Within LAK on r2SCAN geometries, heavily doped Ge (Fd-3m) with P substituting for 1.85% of the host atoms (8.1×10²⁰ cm⁻³) (periodic neutral impurities, r2SCAN lattice of the undoped host, spin-orbit coupling neglected, conduction band minimum taken at the L point) (remark: not checked against measurements) is found to have a n/N_D of 1.

gaseous TiCl3(NH2) (name: amidotrichlorotitanium) was studied in ωB97X-D3(BJ), where its Hirshfeld charge of the titanium atom equals 0.47 e, its algebraically smallest Hirshfeld charge of an individual chlorine atom equals -0.16 e, its max. Hirshfeld charge on one Cl atom equals -0.14 e and its net Hirshfeld charge on the amido (NH2) group equals -0.03 e.

Within r2SCAN, cubic Ni (space group Fm3̄m) (under (001)[100] shear, all other stress components relaxed) is found to have a shear component of the Cauchy stress at an imposed shear strain of 17.5% of 7.33 GPa.

Within rev-vdW-DF2//r2SCAN+rVV10, the reaction 1/2 H2(g) → H(surface) on NiAl(110) slab, initially bare, with H surface coverage of 4.3 atoms per square nanometre (0.92 nm^2 surface supercell) (remark: r2SCAN+rVV10 missed its lab check) is found to have an average ΔE of reaction over the coverage range from zero to the present coverage of -0.30 eV and an avg. reaction energy, initial coverage 1.1 nm⁻², final coverage as stated of -0.30 eV.

Fe on Ga's site at the Ga core of the 30° Shockley partial in GaAs (space group F-43m) (Burgers vector 1/6⟨112⟩, line along ⟨110⟩, glide plane (111), core structure: glide set, with its core atoms paired along the line, one defect per 16.0 Å of line) was studied in dielectric-dependent r2SCAN hybrid on r2SCAN geometries (remark: the same calculation in r2SCAN missed its lab check in Si; includes the potential of a charged line, which depends on the cell), where its dislocation binding energy with the Fermi level at the middle of the band gap, positive if attractive, defect charge -1 in the bulk and +1 at the dislocation core equals 0.14 eV.

Within HSE06 (partly with r2SCAN force constants) + T-matrix and Boltzmann transport, a Si_Al center in α-Al₂O₃ (charge state +1, free-carrier scattering neglected, defect concentration 1 × 10²⁰ cm⁻³) (remark: the same calculation in r2SCAN missed its lab check on dopants that give free carriers; the defect's scattering is probably a little low) is found to have an average phonon-defect relaxation rate 1/τ at 2 THz, force-constant change only of 0.020 ns⁻¹, an average phonon-defect relaxation rate 1/τ at 3 THz, force-constant change only of 0.14 ns⁻¹, an average phonon-defect relaxation rate 1/τ at 4 THz, force-constant change only of 0.65 ns⁻¹, an average phonon-defect relaxation rate 1/τ at 6 THz, force-constant change only of 9.3 ns⁻¹, an average phonon-defect relaxation rate 1/τ at 8 THz, force-constant change only of 34 ns⁻¹ and an average phonon-defect relaxation rate 1/τ at 12 THz, force-constant change only of 58 ns⁻¹.

Within r2SCAN+rVV10, a C atom (in CF2; bonded to 2 F, and to O and Si of the surface) of reacted CF2 (turned into CHF2O (with OH from the slab, on Si)) on (0001) face of low quartz (α-SiO₂), terminated by geminal silanols at 9.7 per nm² (θ = 0.70 nm⁻²) (remark: other products may be lower) is found to have a shortest C–F bond of 1.37 Å, a largest bonded C–F distance of 1.39 Å, an adsorbate–substrate bond distance d(C–O) of 1.36 Å, an adsorbate–substrate bond distance d(C–Si) of 1.91 Å and a vertical distance above the highest heavy atom of the adsorbate-free surface of 0.6 Å.

Within HSE06 on r2SCAN geometries, an O atom (bonded to 1 In and 2 Ga at 1.83 to 2.24 Å) in amorphous-phase InGaZnO₄ (melt-quench model no. 1, without defects) (remark: such values missed their lab check; a learned potential made the glass) is found to have a ¹⁷O C_Q of 5.87 MHz.

Within HISS, interstitial F in a non-crystalline In-Ga-Zn mixed oxide (In:Ga:Zn = 5:1:6 by moles of metal) (at a site where it rests at charge -1 as a fluoride ion, with F bonded to Ga at 1.89 Å, Zn at 2.04 Å, In at 2.51 Å, Fermi level at the conduction band minimum, against ½F2) (remark: a learned potential made the glass; not checked against measurements; one site in one model) is found to have a formation energy of the defect in the -1 charge state of -2.84 eV.

Within PBE0-D3(BJ), the gas-phase reaction GaCl2(NEtMe) → GaCl2(NHMe) + C2H4 (remark: not checked against measurements) is found to have a H_TS − H_reactants at 298 K, single step of 288.1 kJ/mol and a Δ‡S (one step, 298 K, 1 bar) of -3 J/(mol K).

Within rev-vdW-DF2, Al(CH₃)ClI* → Al(CH₃)Cl* + I* on the Al-terminated Al₃Ta(110) surface (remark: this method puts whole depositions too far uphill) is found to have a reaction energy for separately adsorbed reactants and products of 0.29 eV.

[TiF₄(H₂O)₂]⁻(aq) (doublet state, octahedral geometry) was studied in B3LYP-D4/C-PCM with no outer waters, where its maximum harmonic vibrational wavenumber equals 3834 cm⁻¹.

Within LDA, wurtzite AlN with Mg on 25% of the cation sites and Ta on 12.5% of the cation sites ((0001) film at 0% biaxial strain, one quasi-random Al30Mg12Ta6N48 cell) (remark: not checked against measurements) is found to have a piezoelectrically stiffened longitudinal sound velocity along the c axis of 7.73 km/s.

A Pt_Si-Hᵢ pair in c-Si (charge +1, Cs symmetry, local vibrational mode: the highest of 2, mainly a stretch of Pt-H) was studied in r2SCAN (remark: the structure may be metastable in r2SCAN; may depend on the cell's size and k-points), where its mode kinetic energy fraction on the defect H equals 0.99 and its angle between ⟨111⟩ and the displacement of the defect H atom equals 7 deg.

Fe on Zr's site in monoclinic ZrO2 (space group P21/c) (charge 0, spin 2, about C1 symmetry, nucleus: O with 1 Fe at 2.02 Å and 3 Zr at 2.19 to 2.54 Å, 2.02 Å from the atom with the most spin) was studied in r2SCAN on HSE06 geometries (remark: the ground state is unsure), where its C_Q(¹⁷O) equals -4.02 MHz and its site spin magnetisation (Voronoi-cell integration) equals 0.031 electrons.

Within rev-vdW-DF2, the reaction SiClCH3* → SiCH3* + Cl* on Si-terminated hexagonal MoSi2(10-11) (remark: the saddle has no imaginary mode on a rigid slab; the surface itself rearranges) is found to have a silicon-chlorine distance in the activated complex (bond being broken) of 2.52 Å, a q_Bader(ads) at the TS of -0.27 e and a ZPE correction to E_a,fwd of -0.01 eV.

the gas-phase reaction [LiEt]2 → 2 LiEt was studied in ωB97M-V//PBE0-D3(BJ), where its Δ_dissH(298 K) equals 186.5 kJ/mol, its Gibbs free energy change of the reaction at 298 K and 1 bar equals 138 kJ/mol, its Gibbs free energy change of the reaction at 500 K and 1 bar equals 103 kJ/mol and its Gibbs free energy change of the reaction at 700 K and 1 bar equals 68 kJ/mol.

Within PBEsol on rescaled r2SCAN geometries, the bound vacancy–phosphorus pair in hexagonal Ru (space group P6₃/mmc) (P adjacent to 12 Ru) (remark: not checked against measurements; the small cell strains the interstitial, raising its energy) is found to have an E_b of interstitial P to the vacancy (no ZPE, E_b > 0 for attraction) of 6.39 eV and a zero-point-corrected vacancy binding energy E_bind of interstitial P (ZPE from r2SCAN, positive when binding is favorable) of 6.46 eV.

Si at the Σ3(112)[11̄0] symmetric tilt GB in fcc Cu (1.6 solutes per nm² of boundary) was studied in PBEsol (remark: the same calculation in r2SCAN missed its lab check), where its segregation energy at the most stable site, relative to the most stable site in bulk Cu (negative = bound) equals -0.15 eV.

Within r2SCAN+rVV10, scandium-doped wurtzite GaN (12.5% of cation sites) (zero pressure, one Ga₄₂Sc₆N₄₈ SQS, single-domain state) (remark: not checked against measurements) is found to have an e33 piezoelectric coefficient of 1.08 C/m², an e31 piezoelectric coefficient of -0.48 C/m², an e15 piezoelectric coefficient of -0.30 C/m² and an e31,f of -0.85 C/m².

CuS2 (space group Pa-3) (r2SCAN structure) was studied in LAK + Boltzmann transport with a constant mean free path (remark: the same calculation in r2SCAN missed its lab check), where its ordinary Hall coefficient for ω_cτ ≪ 1 at 295 K (R_H < 0 for electrons) equals 1.96 ×10⁻¹⁰ m³/C.

electron-impact dissociative attachment of (CF₃CO)₂O gas forming CF₃C(O)OC(O)CF₂ and F⁻ (parent molecule: trifluoroacetic anhydride) was studied in r2SCAN-D4//ωB97X-D3(BJ) (remark: not checked against measurements), where its thermodynamic energy threshold E_thr at 0 K equals 1.39 eV.

3C-CSi (space group F4̄3m) was studied in PBEsol (partly with r2SCAN force constants) + Boltzmann transport (3- and 4-phonon and isotope scattering) (remark: only informally compared with measurements), where its lattice contribution to thermal conductivity at 300 K including boundary scattering with L_b = 20 nm equals 37.4 W/mK, its lattice contribution to thermal conductivity at 300 K including boundary scattering with L_b = 100 nm equals 113 W/mK and its lattice contribution to thermal conductivity at 300 K including boundary scattering with L_b = 1000 nm equals 278 W/mK.

Within ωB97X-D3(BJ), gaseous SnMe2(iPr)⁺ (singlet, cation of: isopropyldimethyltin) is found to have a Hirshfeld charge of the tin atom of 0.82 e, a Hirshfeld charge q(CH3) of each methyl ligand of 0.03 e and a Hirshfeld charge on the isopropyl group of 0.12 e.

Within PBEsol on HSE06 geometries, Mg on Hf's site next to a vacancy of O in monoclinic HfO2 (space group P21/c) (charge +1, spin 1/2, on the O site with 3 Hf at a mean 2.08 Å, about C1 symmetry, nucleus: O with 3 Hf at 2.04 to 2.17 Å, 2.58 Å from the atom with the most spin) (remark: this charge is never the stable one; the sign means little, as η is near 1) is found to have a C_Q(¹⁷O) of 1.45 MHz.

Within transition-state theory on r2SCAN+rVV10, MoCl5 adsorbed on a full inhibitor layer of (dimethylamino)trimethylsilane (bound by SiMe3(NMe2) + H* → SiC3H9* + C2H7N; 3.4 per nm²) on amorphous TiO2 with 4.1 OH per nm² (1.46 nm² cell) (remark: not checked against measurements; one patch of a glass that a learned potential made; with estimated vibrations) is found to have a log10 k_des (k_des in s⁻¹) for desorption of the intact molecule at 250 °C of 12.9.

Within r2SCAN, a Zn atom (bonded to 4 O; 3.14 Å from the defect) at interstitial H (charge -1; as a hydroxyl; nearest metals Ga at 2.4 Å, Zn at 2.4 Å, Zn at 2.7 Å, Zn at 3.1 Å and Zn at 3.2 Å) in amorphous gallium zinc oxide with an atomic Ga:Zn ratio of 1:1 (remark: not checked against measurements; a learned potential made the glass; metals trap two of the electrons, and in HSE06 such forms are almost never as stable as charge +1; includes a lasting rearrangement of the glass; without the cell's charged background, about 0.2 eV higher per unit of positive charge; with the core hole its sign may differ) is found to have an initial-state ΔBE(Zn 1s) vs. the Zn mean in the defect-free film of 0.00 eV and an initial-state Zn 1s core-level shift (CLS) from the same atom's binding energy in the pristine structure of -0.24 eV.

scission of chemisorbed SiH₃F into adsorbed SiH₂F and adsorbed H on CsCl-type RuSi(110) with Ru/Si termination was studied in harmonic transition-state theory on optB88-vdW//rev-vdW-DF2 (remark: the same calculation in rev-vdW-DF2 missed its lab check on barriers; it probably has a faster way to split), where its log₁₀ of the forward rate constant k_f (s⁻¹) at 200 °C equals 10.0, its log₁₀ of the forward rate constant k_f (s⁻¹) at 300 °C equals 10.6, its log₁₀ of the forward rate constant k_f (s⁻¹) at 400 °C equals 11.1, its log10 of the backward rate constant in site⁻¹ s⁻¹ at 300 °C and unit coverages equals 10.1 and its log10 γ at 300 °C, γ = reaction probability per gas-surface collision equals 0.0.

Within scalar-relativistic r2SCAN, an isolated pair of neutral As and Se atoms (lowest electronic state found, relative to the separate atoms) (remark: not checked against measurements) is found to have a pair potential V(r) at r = 0.25 Å of 11342.3 eV, a pair potential V(r) at r = 0.3 Å of 7350.1 eV, a pair potential V(r) at r = 0.35 Å of 4889.1 eV, a pair potential V(r) at r = 0.4 Å of 3414.0 eV, a pair potential V(r) at r = 0.45 Å of 2441.9 eV and a pair potential V(r) at r = 0.5 Å of 1777.5 eV.

NiF⁻ → F⁻ + Ni (gas phase) was studied in ωB97M-V//ωB97X-D3(BJ) (remark: not checked against measurements; a ground state's spin is unsure; an electronic state is unsure), where its reaction energy for dissociation at 0 K equals 2.58 eV.

Within PBEsol on rescaled r2SCAN geometries, a freestanding 1.21 nm (100) film of tetragonal AsTa (space group I4₁md) (conduction along [001] at 300 K, 7 atomic planes thick) (remark: not checked against measurements; functionals differ widely on its moments) is found to have a ballistic conductance per unit width at E − E_F = -0.2 eV of 2.39 G₀/nm, a ballistic conductance per unit width at E − E_F = -0.1 eV of 2.34 G₀/nm, a ballistic conductance per unit width at E − E_F = +0.1 eV of 1.34 G₀/nm and a ballistic conductance per unit width at E − E_F = +0.2 eV of 1.70 G₀/nm.

Within LAK on r2SCAN geometries, In₂O₃ (cubic, Ia-3) with a substitutional H content of 9.5×10²⁰/cm³ (2.08% of O lattice sites) (regularly spaced neutral dopants, constrained to the pristine r2SCAN cell, no SO coupling) (remark: not checked against measurements) is found to have a Fermi energy measured from the bottom of the conduction band for rigid filling of the undoped host bands with as many electrons of 1.172 eV and a N(E_F) of the undoped host with rigid bands filled to the same electron concentration of 1.6e+21 per eV per cm³.